When HgCd2Te2Se in Cmc21 is calculated with r2SCAN+rVV10, the shear modulus is 13 GPa and the Young's modulus of elasticity is 36 GPa.
When Na5Nd4Si4O16F in I-4 is calculated with r2SCAN+rVV10, the shear modulus is 44 GPa and the Young's modulus of elasticity is 115 GPa.
When monoclinic NiWO4 is calculated with r²SCAN, the shear modulus is 75 GPa and the Young's modulus of elasticity is 196 GPa.
We ran r2SCAN+rVV10 on Cu2CdSnSe2S2 in C2 and found that its shear modulus is 23 GPa and its Young's modulus of elasticity is 62 GPa.